Simulation summary

B2GP-PLYP-D3(BJ)//ωB97X-D3(BJ) run on gaseous PdF3, name: palladium trifluoride (remark: not checked against measurements; a ground state's spin is unsure) finished: adiabatic ionization energy = 12.35 eV
CCSD(T)//ωB97X-D3(BJ) run on OH⁻ formation from gaseous HOI by electron-induced ion-pair dissociation with loss of I⁺ (remark: not checked against measurements) finished: thermochemical threshold energy at 0 K = 10.49 eV
RPBE//r2SCAN+rVV10 run on bare Rh(111), reaction BCl3 → BCl2* + Cl* (dissociative adsorption), 0.99 nm² cell (remark: not checked against measurements; its electronic state is in doubt; r2SCAN+rVV10's magnetism here may be an artefact) finished: adsorption energy before reaction (negative if bound) = -0.01 eV, reaction energy (from the separated reactants to the product) = -0.63 eV, reaction energy (from the separated reactants to the product, at the best site found) = -0.69 eV
scalar-relativistic Hartree-Fock run on single gas-phase pair of neutral Br and Xe atoms, lowest-energy state found, zero impact parameter, as a function of c.m. collision energy (remark: not checked against measurements) finished: distance of closest approach (at 1000 eV) = 0.691 Å, distance of closest approach (at 3000 eV) = 0.4834 Å
r2SCAN+rVV10 run on Si0.5Ge0.5(100)-(2×1), with one H on each dimer atom, band of the Ge-H stretch of GeH bonded to three Si (mixed with the Ge-H stretch of GeH bonded to Ge and two Si; one mode per cell), 1.2 nm² cell (remark: not checked against measurements; this method's intensities are noisy on Si and Ge, and weak ones by twofold or more; one random arrangement of the alloy) finished: infrared intensity (per cell, field normal to the surface) = 72 km/mol
r2SCAN+rVV10 run on amorphous SiO2 with a surface OH concentration of 4.1 × 10¹⁴ cm⁻², etch step (*O)2SiF2 + HCl(g) → (*O)SiClF2 + *OH (HCl breaking the Si-O back bond; once the site has reacted with 1 HF), Si site with initial d(Si–F) = 1.57, 1.58 Å and d(Si–O) = 1.59, 1.61 Å, 1.45 nm² supercell (remark: one patch of a glass that a learned potential made; one site of one small amorphous model; the surface is metastable, as it has a lower form) finished: Bader charge of the reacting Si atom at the transition state = 3.33 e, Bader charge of the reacting O atom at the transition state = -1.58 e, Bader charge of the reacting Cl atom at the transition state = -0.67 e, Bader charge of the reacting H atom at the transition state = 0.60 e
HSE06 (partly with r2SCAN force constants) + T-matrix and Boltzmann transport run on alpha-Al2O3 (space group R-3c), Sn on Al's site, charge +1, no free-carrier scattering, 1e20 defects/cm³ (remark: the same calculation in r2SCAN missed its lab check on dopants that give free carriers) finished: mean phonon-defect scattering rate from the mass change alone (2 THz) = 1.2 ns⁻¹, mean phonon-defect scattering rate from the mass change alone (3 THz) = 11 ns⁻¹, mean phonon-defect scattering rate from the mass change alone (4 THz) = 99 ns⁻¹, mean phonon-defect scattering rate from the mass change alone (6 THz) = 140 ns⁻¹, mean phonon-defect scattering rate from the mass change alone (8 THz) = 76 ns⁻¹, mean phonon-defect scattering rate from the mass change alone (12 THz) = 41 ns⁻¹
r2SCAN ΔSCF run on a-InGaZnO4 obtained at a quenching rate of 270 K ps⁻¹, O atom (neighbours In at 2.05 Å (which has 5 O), In at 2.08 Å (6 O), In at 2.12 Å (6 O); 3.73 Å from the defect) at an O vacancy (charge 0; the missing O was bonded to 2 In and 1 Ga; nearest metals Ga at 1.1 Å, In at 2.0 Å, In at 3.0 Å, Zn at 3.2 Å and In at 3.6 Å) (remark: not checked against measurements; a learned potential made the glass; includes a lasting rearrangement of the glass) finished: core-level O 1s binding-energy shift (relative to its element's mean in the defect-free film) = -0.72 eV
rev-vdW-DF2 run on CH3CH(CH)NC(CH3)NCH(CH)CH3* → CH3CH(C)NC(CH3)NCH(CH)CH3* + H* on Co(0001) (remark: not checked against measurements) finished: reaction energy (each species adsorbed separately) = -0.09 eV
scalar-relativistic ωB97M-V run on an isolated pair of neutral Na and Xe atoms, lowest electronic state found, relative to the separate atoms (remark: not checked against measurements) finished: interaction energy (0.2 Å apart) = 10458.7 eV, interaction energy (0.25 Å apart) = 6452.9 eV, interaction energy (0.3 Å apart) = 4295.9 eV, interaction energy (0.4 Å apart) = 2129.4 eV, interaction energy (0.45 Å apart) = 1541.9 eV, interaction energy (0.5 Å apart) = 1144.6 eV
r2SCAN+rVV10 run on single copper adatom on suspended monolayer PtSe2 (1T polytype) without defects, in its adsorbed configuration finished: Bader charge of Cu = 0.41 e, shortest Cu-Se distance = 2.39 Å
r2SCAN+rVV10//rev-vdW-DF2 run on elementary step P2_ads → 2 P_ads at the Si-terminated NbSi2(10-12) surface (remark: not checked against measurements; the surface itself rearranges) finished: reaction energy (each species adsorbed separately) = -0.14 eV
ωB97M-V//ωB97X-D3(BJ) run on gas-phase dissociation W(NtBu)2(NMe2)2⁺ → W(NtBu)(NMe2)2⁺ + NtBu (remark: not checked against measurements) finished: dissociation energy at 0 K = 3.90 eV
PBEsol molecular dynamics run on fluorinated monoclinic HfO2(-111), with 18.3 F per nm², one impact of a neutral 25 eV Ar atom, incident along the normal, aimed at a point 0.1 Å from the middle of the widest gap between the top atoms, on a line that passes 1.73 Å from F 1.0 Å above the top and 1.85 Å from F 0.3 Å above the top, slab at 0 K (remark: not checked against measurements; one trajectory, not a mean) finished: kinetic energy of the reflected Ar = 8.14 eV, share of its energy that the reflected Ar keeps = 32.6 %
rev-vdW-DF2 run on CHNH2 on the (111) surface of iridium precovered with 9.7 fluorine atoms per nm², 1.03 nm² surface supercell finished: net Bader charge on the adsorbate = 0.19 e, work function change on adsorption = -0.72 eV, highest harmonic wavenumber of the adsorbate = 3211 cm-1
HSE06-D3(BJ)//r2SCAN+rVV10 run on amorphous Si3N4 with 4.3 NH2 and 4.3 NH per nm², (benzene)(1,3-cyclohexadiene)ruthenium adsorbed on a full inhibitor layer of acetic acid (bound by AcOH + NH2* → C2H3O2* + NH3; 4.3 per nm²), 1.16 nm² cell (remark: not checked against measurements; one patch of a glass that a learned potential made; the slab has a lower form) finished: molecular adsorption energy (negative if bound) = -0.85 eV
ωB97M-V//ωB97X-D3(BJ) run on gas-phase ion-pair formation e⁻ + InMe3(thf) → InMe2(thf)⁺ + CH3⁻ + e⁻, thf: tetrahydrofuran (remark: not checked against measurements) finished: thermochemical threshold energy at 0 K = 7.63 eV
r2SCAN+rVV10 run on NF3 adsorbed on Ge(100)-(2×1), with one H on each dimer atom, coverage 0.78 per nm², intact (remark: at best metastable, as a reacted form is lower in r2SCAN+rVV10) finished: shortest nonbonded distance from adsorbate F to surface Ge = 3.40 Å, largest change in F-N bond length on adsorption = 0.011 Å
transition-state theory with Eckart tunneling on r2SCAN-D4//ωB97X-D3(BJ) run on gas-phase silylation reaction AlCl3 + Si2H6 → Al(SiH3)Cl2 + SiH3Cl (remark: not checked against measurements; part of the path wasn't followed, so the barrier may be higher) finished: log10 of the rate constant in cm³ molecule⁻¹ s⁻¹ (100 °C, high-pressure limit) = -30.3, log10 of the rate constant in cm³ molecule⁻¹ s⁻¹ (200 °C, high-pressure limit) = -26.9, log10 of the rate constant in cm³ molecule⁻¹ s⁻¹ (300 °C, high-pressure limit) = -24.6, log10 of the rate constant in cm³ molecule⁻¹ s⁻¹ (400 °C, high-pressure limit) = -23.0
LDA on r2SCAN+rVV10 geometries run on the 180° domain wall on (10-10) in wurtzite Ga0.500Sc0.500N, the zigzag inversion boundary IDB*, one random arrangement of 216 sites (remark: not checked against measurements) finished: wall energy = 170 mJ/m², mean barrier for the wall to move one step, held flat = 162 mJ/m²
RPBE run on C_i at the (110) twin boundary in MnP-type NiSi, area per solute atom of 0.68 nm² (remark: not checked against measurements; the fracture surfaces are metastable) finished: Rice-Wang change in the work of separation per solute atom (negative if embrittling) (solute left where the cleavage finds it) = -0.25 eV
ωB97X-D3(BJ) run on product complex of the vapor-phase ligand redistribution RuF5 + Si2H6 → RuHF4 + SiH3SiH2F, S = 3/2 finished: Ru-F distance (bond that the reaction breaks) = 3.25 Å, Ru-F Mayer bond order (bond that the reaction breaks) = 0.02, Si-H distance (bond that the reaction breaks) = 3.11 Å, Si-H Mayer bond order (bond that the reaction breaks) = 0.00, Ru-H distance (bond that the reaction forms) = 1.55 Å, Ru-H Mayer bond order (bond that the reaction forms) = 0.87
harmonic transition-state theory on r2SCAN+rVV10//rev-vdW-DF2 run on conversion of adsorbed CH3CCCCH2 and adsorbed oxygen into adsorbed CH3CCCCH and adsorbed OH on Mo(110) (remark: the same calculation in rev-vdW-DF2 missed its lab check on barriers) finished: log10 of the forward rate constant in s⁻¹ (200 °C, per site at unit coverages) = 1.6, log10 of the forward rate constant in s⁻¹ (300 °C, per site at unit coverages) = 3.6, log10 of the forward rate constant in s⁻¹ (400 °C, per site at unit coverages) = 5.0, log10 of the backward rate constant in s⁻¹ (300 °C, per site at unit coverages) = 6.4
r2SCAN+rVV10 run on antipolar orthorhombic (Pbca) ZrO2 with Li on 6.25% of the cation sites and compensating vacancies on 4.69% of the O sites, stress-free, one quasi-random Zr30Li2O61 cell (remark: not checked against measurements) finished: shortest edge of the pseudocubic cell = 5.021 Å, middle edge of the pseudocubic cell = 5.123 Å, longest edge of the pseudocubic cell = 5.239 Å
B2GP-PLYP-D3(BJ)//ωB97X-D3(BJ) run on gas-phase dissociative electron attachment e⁻ + Rh(MeCp)(C2H4) → Rh(MeCp)⁻ + C2H4 (remark: not checked against measurements) finished: thermochemical threshold energy at 0 K = 1.65 eV
r2SCAN+rVV10 run on Pca2_1 ZrO2(111) ferroelectric capacitor with Cu(111) electrodes under short-circuit boundary conditions, 6 cation planes thick, fcc Cu strained to fit the film, abrupt single-domain model, polarization counted from cubic fluorite, at the interface that the polarization points away from (remark: not checked against measurements; the electrode is strained by up to 5.3%) finished: areal density of contacts from the film's O to the electrode's Cu = 8.8 per nm², shortest length of contacts from the film's O to the electrode's Cu = 1.98 Å, mean length of contacts from the film's O to the electrode's Cu = 2.06 Å, areal density of contacts from the film's Zr to the electrode's Cu = 30.6 per nm², shortest length of contacts from the film's Zr to the electrode's Cu = 3.08 Å, mean length of contacts from the film's Zr to the electrode's Cu = 3.37 Å
PBEsol run on wurtzite AlN with Zr on 6.25% of the cation sites and compensating vacancies on 2.08% of the cation sites, (0001) film at +1% biaxial strain, one quasi-random Al44Zr3N48 cell, single domain (remark: not checked against measurements) finished: elastic constant C11 = 329 GPa, elastic constant C12 = 127 GPa, elastic constant C13 = 110 GPa, elastic constant C33 = 265 GPa, elastic constant C44 = 109 GPa
ωB97M-V//ωB97X-D3(BJ) run on gaseous FeH(CO)3⁻, triplet, anion of: tricarbonylhydridoiron (remark: the singlet is spin-contaminated, so the true gap may differ much; a ground state's spin is unsure) finished: electronic energy of the singlet relative to the triplet = 0.29 eV
rev-vdW-DF2 run on bare Ag(111), ordered monolayer of the carboxylic acid C9H18O2 (R-COOH → RCOO* + ½ H2, R = octyl), 4.63 molecules per nm², 1 per cell (remark: not checked against measurements) finished: reaction energy per molecule (from the uncoated surface and the gas, negative if favourable) = -0.81 eV, reaction energy per area (from the uncoated surface and the gas, negative if favourable) = -3.8 eV/nm², work function of the uncoated surface = 4.77 eV
scalar-relativistic r2SCAN run on an isolated pair of neutral Si and Au atoms, lowest electronic state found, spin-unrestricted finished: expectation value of S² (0.6 Å apart) = 0.76, expectation value of S² (0.7 Å apart) = 0.76, expectation value of S² (0.8 Å apart) = 0.76, expectation value of S² (0.9 Å apart) = 3.76, expectation value of S² (1 Å apart) = 3.76, expectation value of S² (1.1 Å apart) = 3.76
r2SCAN-D4//PBE0-D3(BJ) run on gas-phase reaction AlEt2Cl + NH3 → AlEtCl(NH2) + C2H6 (remark: not checked against measurements) finished: reaction enthalpy at 298 K = -105.7 kJ/mol
transition-state theory on optB88-vdW//r2SCAN+rVV10 run on Ru (0001), bare, reaction CCTBA → Co2(CO)6* + C6H10* (CCTBA = dicobalt hexacarbonyl tert-butylacetylene), surface cell area 1.01 nm², p = 10 Pa (remark: r2SCAN+rVV10 missed its lab check on sticking probabilities; a higher saddle may lie on the way; crowded by its periodic images; other bonds change too; the adsorbed molecule has a nearly broken bond; the product can fall back, so it assumes a further step that takes 1 s; the saddle covers only part of the step; the saddle may be that of another motion; with estimated vibrations) finished: log10 of the net rate per site in s⁻¹, ignoring competing reactions (150 °C) = 4.1, log10 of the net rate per site in s⁻¹, ignoring competing reactions (250 °C) = 4.0, log10 of the net rate per site in s⁻¹, ignoring competing reactions (350 °C) = 3.9, log10 of the net rate per site in s⁻¹, ignoring competing reactions (450 °C) = 3.7